Task: estimate the transition-state theory on r2SCAN+rVV10 (no better than guessing on published processes) result for the initial uptake of BCl3 with no inhibitor on bare Si(100), with buckled dimers (p(2×2)) versus dried amorphous SiO2, with strained, exposed Si and 1.4 free OH per nm² (precursor at 10 Pa) (remark: this method missed its lab check on sticking probabilities; first steps on ideal surfaces, not a film's selectivity; one patch of a glass that a learned potential made; the slab has a lower form; this approach missed its lab check on selectivity; uptake on bare Si may be too high).
Answer: log10 of the uptake rate on bare Si over that on dried SiO2 (400 °C) 2.8

Q: What does r2SCAN+rVV10 give for the reaction Zn (adatom) + Al (top layer) → Zn (top layer) + Al (adatom) (an adatom's exchange into the top layer) on clean AlN(10-10) (1.23 nm² cell) (remark: not checked against measurements)?
A: The reaction energy is 1.57 eV.

Q: What does RPBE at r2SCAN's lattice give for C on As's site in CuAu-I ordered InGaAs2 in P-4m2 (In and Ga in alternate (001) planes (the real alloy is mostly random), charge -1, C2v symmetry)?
A: The C–Ga separation averaged over 2 neighbours of the defect's carbon atom (64-site supercell, single-k-point sampling) is 2.043 Å.

Q: What does ωB97M-V//ωB97X-D3(BJ) give for cleavage of the SiF2Cl–H bond in gas-phase SiHF2Cl (remark: not checked against measurements)?
A: The 0 K bond dissociation energy is 4.15 eV.

Task: estimate the HSE06 result for O interstitial in amorphous In-Ga-Zn-O (In:Ga:Zn = 2:3:1) (at a site where it rests at charge 0 as a peroxide ion, with O bonded to In at 2.13 Å, In at 2.19 Å, and O bonded to Ga at 2.00 Å, Zn at 2.01 Å, Fermi level at the conduction band minimum, against ½O2) (remark: a learned potential made the glass; not checked against measurements, and a related check on crystals missed; a single hole may be bound too weakly; one site in one model).
Answer: defect formation energy E^f[X^q] for q = -1 0.92 eV

Q: What does r2SCAN+rVV10 give for NbOI2-type monolayer NbOI2 (at +2% strain along the metal-oxygen chain axis with the other axis held, uniform polarization reversal at fixed lattice, s is the path length over all atoms) (remark: not checked against measurements)?
A: The polar displacement of the metals along the metal-oxygen chain axis at s = 0.06 Å is 0.17 Å, the polar displacement of the metals along the metal-oxygen chain axis at s = 0.12 Å is 0.14 Å, the polar displacement of the metals along the metal-oxygen chain axis at s = 0.2 Å is 0.09 Å, the polar displacement of the metals along the metal-oxygen chain axis at s = 0.3 Å is 0.02 Å and the polar displacement of the metals along the metal-oxygen chain axis at s = 0.38 Å is 0.00 Å.

Task: estimate the r2SCAN result for interstitial Zn in diamond cubic Si in Fd-3m (charge +1, 1 unpaired electron).
Answer: nearest-neighbor Zn–Si distance (4 Si atoms) 2.46 Å, radial force constant kr between Zn and each of its 4 nearest Si neighbours 4.1 eV/Å², zinc–silicon separation for the 5th to 10th closest neighbouring silicon atoms 2.76 Å and Zn–Si stretching force constant for the 5th to 10th nearest Si atoms 1.4 eV/Å²

Task: estimate the HSE06 result for Y5Ge3 in P63/mcm (r2SCAN structure).
Answer: ρ₀λ product along a (constant mean free path approximation) 52.0 ×10⁻¹⁶ Ω m², ρ₀λ product along c (constant mean free path approximation) 32.7 ×10⁻¹⁶ Ω m² and resistivity-mean free path product ρλ in the constant-λ approximation (from the orientationally averaged conductivity) 43.4 ×10⁻¹⁶ Ω m²

Q: What does HISS give for a near-interface dangling-bond defect on a Si atom bonded to three other Si atoms, in Al2O3/SiO2 on (001) silicon (interface 1 (SiO2 on the upper Si(001) face), 0.5 Å into the Si) (remark: one site in one model; the same calculation in HSE06 failed its lab check)?
A: The trap energy ET − EV for the 0/-1 transition, referenced to the Si valence band is 1.14 eV.

Q: What does RPBE//rev-vdW-DF2 give for the fragmentation of surface-bound CHNH2 into NH2 and CH adsorbates on ZrSi2(021) (Si as the terminating layer, unit cell edges c < a < b)?
A: The activation energy (Ea) relative to the adsorbed reactant state is 1.40 eV.

Task: estimate the LDA on r2SCAN+rVV10 geometries result for a 180° domain wall on the (100) plane of Pca2_1 HfO2 (no reversal of the tetragonal pattern, no shift of the polar layers, a strained 0% and b strained +1.5% in the plane normal to the polar axis) (remark: not checked against measurements).
Answer: domain wall energy 236.5 mJ/m² and areal energy barrier for the whole domain wall to move by one step, oxygen not leaving its cation tetrahedron 125.7 mJ/m²

Q: What does r2SCAN+rVV10 give for wurtzite AlN co-doped with Zn (8.33% of cation sites) and Ti (8.33% of cation sites) ((0001) layer biaxially strained by 0%, one quasi-random Al40Zn4Ti4N48 structure, one polar domain) (remark: not checked against measurements)?
A: The elastic tensor component C11 is 373 GPa, the elastic tensor component C12 is 145 GPa, the elastic tensor component C13 is 116 GPa, the elastic tensor component C33 is 331 GPa and the elastic tensor component C44 is 110 GPa.

Q: What does HSE06 ΔSCF on r2SCAN geometries give for an O atom (neighbours Ga at 1.82 Å (which has 4 O), In at 2.10 Å (4 O), In at 2.11 Å (6 O)) in amorphous form of InGaZnO4 (defect-free, melt-quenched sample 7) (remark: not checked against measurements; a learned potential made the glass)?
A: The O 1s BE shift vs. mean O BE of the defect-free film is -0.28 eV.

Task: estimate the transition-state theory on HSE06-D3(BJ)//r2SCAN+rVV10 result for the etch step (*Ge)2(*GeH)GeF + HF(g) + HF(g) → (*Ge)2GeF2 + *GeH2 + HF(g) (HF breaking the Ge-Ge dimer bond, with a second HF as the proton's relay) on Ge(100)-(2×1):H with one H per dimer atom (1.28 nm² supercell) (remark: r2SCAN+rVV10 missed its lab check on barriers; a higher saddle may lie on the way).
Answer: log10 of the elementary-step rate constant in s⁻¹ from the adsorbed state at T = 25 °C -15.6, log10 of the elementary-step rate constant in s⁻¹ from the adsorbed state at T = 250 °C -3.6 and log10 of the elementary-step rate constant in s⁻¹ from the adsorbed state at T = 600 °C 2.8

Q: What does r2SCAN give for an O atom (bonded to 3 In and 1 Ga; to 2 In and 1 Ga without the defect; 3.09 Å from the defect) at interstitial H (charge +1; as a hydroxyl; nearest metals Zn at 2.3 Å, In at 2.6 Å, Ga at 2.7 Å, In at 2.7 Å and In at 2.9 Å) in amorphous indium gallium zinc oxide with an atomic ratio of In:Ga:Zn = 4:1:1 (remark: not checked against measurements; a learned potential made the glass; includes a lasting rearrangement of the glass; without the cell's charged background, about 0.2 eV higher per unit of positive charge; with the core hole its sign may differ)?
A: The initial-state O 1s binding energy relative to the average for oxygen in the defect-free film is -0.12 eV and the initial-state ΔBE(O 1s) vs. the same atom without the defect is -0.15 eV.

Task: estimate the ωB97X-D3(BJ) result for the pre-reaction complex of the gas-phase protolysis MoO2I2 + HCOOH → MoO2(HCOO)I + HI (spin multiplicity 1).
Answer: length of the Mo–I bond that is cleaved in the reaction 2.60 Å, Mayer bond order of the reaction's scissile Mo–I bond 1.13, length of the H–O bond that is cleaved in the reaction 0.99 Å, Mayer bond order of the reaction's scissile H–O bond 0.91, Mo–O distance (bond formed in the reaction) 2.44 Å and bond order (Mayer) of the Mo–O bond formed on going from reactants to products 0.23